Computed values

RPBE at r²SCAN's lattice run on wurtzite GaN [P63mc], In on Ga's site next to interstitial F, charge -1, Cs symmetry (remark: further local modes may be missing) finished: average distance between the defect F atom and 3 neighboring Ga atoms = 2.031 Å